First-principles data

According to DFT-r2SCAN, orthorhombic CuNiSc [Pnma, No. 62] has a cell volume per atom of 14.6 Å3/atom. According to DFT-HSE06, cubic potassium thioarsenite [P2<sub>1</sub>3, No. 198] has a ΔH<sub>f</sub> of -1.04 eV atom⁻¹. At the r²SCAN with independent particles and HSE06's gap, where absorption reaches 1 per μm level, Ba2Sr2CaTi5O15 [Amm2] (remark: by direct transitions alone, 0.60 eV above the indirect gap) shows a threshold energy hν for an absorption coefficient of 1 per micron of 4.27 eV. According to r²SCAN+rVV10, BaHgS2 [Pmc21] has a density of 6.00 g/cm3, a decomposition energy (negative if stable) of -25 meV atom⁻¹ and an atomization energy per atom of 3.67 eV atom⁻¹. Measurements on it find a density of 5.92 g/cm³ (measured density). According to DFT-r2SCAN, Sr3Ir(CN)3 [P63/m] (temperature: 600, carriers: holes, doping: 19) has an AMSET peak σS² along the most favorable axis divided by σS² along the least favorable axis at equal p-type doping and 600 K of 1.1, a peak p-type ZT at 600 K with an assumed lattice thermal conductivity of 0.11, a valence-band deformation potential of 2.1 eV, a high-frequency dielectric constant ε<sub>∞</sub> used in the AMSET calculation of 5.1, a total (electronic + ionic) dielectric constant passed to AMSET of 11.5 and an effective POP energy of 32 meV. At the r²SCAN with independent particles and HSE06's gap, at long wavelengths level, PbTi2O6 [Pbcn] shows an independent-particle birefringence Δn in the long-wavelength limit of 0.107 and a n(0) (IPA) of 2.39. At the r²SCAN+rVV10 level, triclinic Na<sub>2</sub>H<sub>4</sub>Te<sub>2</sub>O<sub>7</sub>(0 1 0) [P-1, No. 2] shows an ionization potential (IP) of 5.13 eV. At the r²SCAN+U level, orthorhombic VTbO<sub>3</sub> [Pnma, No. 62] shows a bulk modulus B<sub>0</sub> of 202 GPa. At the DFT-r2SCAN level, monoclinic Ti<sub>4</sub>MgO<sub>9</sub> [C2/m, No. 12] shows a G of 59 GPa and an elastic modulus of 160 GPa. According to DFT-HSE06, monoclinic GeTeS [P2<sub>1</sub>/c, No. 14] has a calculated VBM–CBM gap of 1.98 eV. According to DFT-PBEsol, tetragonal Ga<sub>4</sub>Cu<sub>2</sub>Li [P4/mmm, No. 123] has a bulk resistivity at room temperature of 7.9 μΩ-cm. According to self-consistent phonons (a learned potential corrected by r²SCAN, on DFT's structure as the potential relaxed it when warm), Sc3GaN2 [P63/mmc] (temperature: 300) has a static frequency of the softest supercell mode at 300 K from SCPH with an r2SCAN-corrected MLIP of 38 cm-1, a static-limit frequency of the lowest-lying mode that doubles the unit cell, from SCPH at 300 K with a machine-learned potential corrected to the r2SCAN level of 38 cm-1, a static-limit frequency of the softest q = 0 optical phonon at 300 K from SCPH with a machine-learned force field corrected to r²SCAN of 67 cm-1, a σ^A (300 K, SCPH, r²SCAN-corrected MLIP, incl. zero-point motion) of 0.18, a volume at 300 K from SCPH with an r2SCAN-corrected machine-learned potential of 14.40 Å3/atom and a vibrational free energy F<sub>vib</sub> at T = 300 K (SCPH, r²SCAN-corrected ML potential) of 27.8 meV atom⁻¹. At the DFT-r2SCAN level, trigonal barium metatantalate(0001) [P-31m, No. 162] shows a surface energy γ of 0.72 J/m^2. According to r²SCAN+U, SrFeSbO5 [P-1] has a cell volume per atom of 13.6 Å3/atom. According to DFT-r2SCAN, Fe8Al2Si [C2/m] has a density of 6.67 g/cm3, a decomposition energy (negative if stable) of 41 meV atom⁻¹, an atomization energy per atom of 4.64 eV atom⁻¹ and a density of states at the Fermi energy of 0.59 per eV per atom. At the r²SCAN+rVV10 level, ilmenite-type calcium stannate shows a BTE-calculated LTC along the a axis at 300 K using r2SCAN of 14.62 W/m-K, a lattice contribution to the thermal conductivity along b at 300 K (Boltzmann transport, r2SCAN meta-GGA) of 14.62 W/m-K, a lattice thermal conductivity along [001] at 300 K obtained by solving the BTE with r2SCAN force constants of 10.16 W/m-K, a r2SCAN BTE mean free path Λ<sub>50</sub> at 50% thermal conductivity accumulation at 300 K of 80.2 nm, a r2SCAN-BTE orientationally averaged lattice thermal conductivity at 300 K in the isotopically pure limit of 13.34 W/m-K and a four-phonon contribution to the total scattering rate of heat-carrying phonons at 300 K (BTE, r2SCAN) of 3.1 %. In experiments on CaSnO3 (Pnma), the thermal conductivity is 0.0333 W/(cm K) (ceramic, 338.6 K, sample density 5.08 g/cm3, water absorption 0.57%, longitudinal heat flow) and the thermal conductivity is 0.0302 W/(cm K) (317.9 K, specimen density 5.08 g/cm3, 0.57% water absorption, second run). According to r²SCAN+rVV10, tetragonal Ga<sub>2</sub>GeSe [I-42d, No. 122] has a BTE-calculated LTC along the a axis at 300 K using r2SCAN of 10.75 W/m-K, a lattice contribution to the thermal conductivity along b at 300 K (Boltzmann transport, r2SCAN meta-GGA) of 10.75 W/m-K, a lattice thermal conductivity along [001] at 300 K obtained by solving the BTE with r2SCAN force constants of 10.23 W/m-K, a r2SCAN BTE mean free path Λ<sub>50</sub> at 50% thermal conductivity accumulation at 300 K of 92.6 nm, a r2SCAN-BTE orientationally averaged lattice thermal conductivity at 300 K in the isotopically pure limit of 10.86 W/m-K and a four-phonon contribution to the total scattering rate of heat-carrying phonons at 300 K (BTE, r2SCAN) of 10.7 %. At the rev-vdW-DF2 level, hexagonal LaHCl<sub>2</sub> [P6<sub>3</sub>/mmc, No. 194] shows a ΔH<sub>f</sub> of -1.99 eV atom⁻¹. At the DFT-r2SCAN level, trigonal TiGaO<sub>3</sub> [P-31m, No. 162] shows a density of 4.11 g/cm3, a decomposition energy (negative if stable) of 36 meV atom⁻¹ and an atomization energy per atom of 5.88 eV atom⁻¹. According to DFT-r2SCAN, Ti3InC2 [P63/mmc] has a density of 5.84 g/cm3, a decomposition energy (negative if stable) of -16 meV atom⁻¹, an atomization energy per atom of 6.16 eV atom⁻¹ and a density of states at the Fermi energy of 0.28 per eV per atom. According to optB86b-vdW, Li3BN2 [P42/mnm] has a total magnetic moment per atom of 0.00 Bohr magnetons per atom. According to DFT-r2SCAN, monoclinic YAM [P2<sub>1</sub>/c, No. 14] has a r2SCAN BTE mean free path Λ<sub>50</sub> at 50% thermal conductivity accumulation at 300 K of 28.8 nm and a four-phonon contribution to the total scattering rate of heat-carrying phonons at 300 K (BTE, r2SCAN) of 19.9 %. According to DFT-r2SCAN, orthorhombic BeCaO<sub>2</sub> [P2<sub>1</sub>2<sub>1</sub>2<sub>1</sub>, No. 19] (temperature: 300) has a κ<sub>L</sub> along the highest-κ direction at 300 K (r2SCAN, BTE) of 5.37 W/m-K, a r2SCAN-BTE orientationally averaged lattice thermal conductivity at 300 K in the isotopically pure limit of 5.04 W/m-K, a four-phonon contribution to the total scattering rate of heat-carrying phonons at 300 K (BTE, r2SCAN) of 3.7 %, a r2SCAN BTE mean free path Λ<sub>50</sub> at 50% thermal conductivity accumulation at 300 K of 22.0 nm, a BTE-calculated LTC along the a axis at 300 K using r2SCAN of 4.84 W/m-K and a lattice contribution to the thermal conductivity along b at 300 K (Boltzmann transport, r2SCAN meta-GGA) of 5.37 W/m-K. At the Boltzmann equation in r²SCAN level, tetragonal GdCa<sub>4</sub>Se<sub>5</sub> [I4/m, No. 87] (temperature: 300) (remark: without scattering by electrons or spins; metallic, and in good metals electrons carry most of the heat; the lattice part leaves out scattering by electrons, so may be too high) shows a κ<sub>l</sub>,avg (300 K, phonon BTE, r2SCAN) of 9.79 W/m-K, a r2SCAN BTE phonon thermal conductivity κ<sub>ph</sub> in the direction of poorest heat conduction at 300 K of 8.69 W/m-K and a lattice thermal conductivity anisotropy ratio κ<sub>max</sub>/κ<sub>min</sub> at 300 K (BTE, r2SCAN) of 1.38. At the r²SCANh, of the electrons alone, at long wavelengths level, monoclinic strontium metaniobate [P2<sub>1</sub>/c, No. 14] shows a refractive index anisotropy (Δn) of 0.149 and an index of refraction (n) of 2.111. At the DFT-r2SCAN level, Al3Ge [Pm-3m] shows a relative spread of the superconducting gap over the Fermi surface (r2SCAN, with any SOC correction) of 32 %, a clean-limit London penetration depth (r2SCAN, with any spin-orbit correction) of 22 nm, a clean-limit coherence length (r2SCAN, with any SOC correction) of 129 nm, a product λ⟨ω²⟩ of EPC constant and mean square phonon frequency in r2SCAN, with any SOC correction of 340 meV² and a logarithmic moment ω<sub>log</sub> of the Eliashberg spectral function at the r2SCAN level, after any spin-orbit correction of 12.5 meV. At the DFT-r2SCAN level, cubic PdRh<sub>7</sub> [Fm-3m, No. 225] shows a r2SCAN resistivity of a square wire of width 8 nm at 300 K, including any spin-orbit correction of 13.9 μΩ-cm, a Drude relaxation time at 300 K of 8.4 fs, a r2SCAN Ziman electron-phonon resistivity at 77 K, SOC-corrected where applicable of 1.17 μΩ-cm, a plasma energy ħω_p (r2SCAN) of 8.18 eV, a (1/ρ)(dρ/dT) of the phonon-limited resistivity at 300 K in r2SCAN with any SOC correction of 0.368 % per K and a ρ<sub>max</sub>/ρ<sub>min</sub> over directions (r2SCAN, SOC-corrected where applicable) of 1.00. At the DFT-r2SCAN level, orthorhombic Ba1 Ca1 Ga4 O8 [Imm2] shows a density of 4.96 g/cm3, a decomposition energy (negative if stable) of -8 meV atom⁻¹ and an atomization energy per atom of 5.16 eV atom⁻¹. According to Boltzmann equation in PET-MAD, on a structure that the potential relaxed and DFT didn't, tetragonal ordered Cd<sub>0.8</sub>Zn<sub>0.2</sub>Te [I-4, No. 82] (temperature: 300, grain: 20) has a direction-averaged κ<sub>L</sub> for 20 nm grains at 300 K from the phonon BTE with an MLIP of 1.00 W/m-K. At the DFT-HSE06 level, Rb2HgSnTe4 [I-42m] shows a phonon thermal conductivity in the direction of highest conductivity at 300 K from HSE06 Boltzmann transport calculations of 0.89 W/m-K and a κ<sub>L</sub> enhancement of the isotopically pure crystal over natural abundance at 300 K in HSE06 of 1.0 %. According to phonons alone in r²SCAN, at 300 K, Nb3Mo3Ge2 [R32] (spin-orbit: if heavy) has a phonon-limited electrical resistivity at 300 K (r2SCAN, including any spin-orbit correction) of 50.22 μΩ-cm and a r2SCAN electron mean free path at 300 K, including any spin-orbit correction of 4.2 nm. According to DFT-r2SCAN, In3AlP4 [I-42m] has an electronic dielectric permittivity ε<sub>el</sub> (r2SCAN meta-GGA) of 8.93.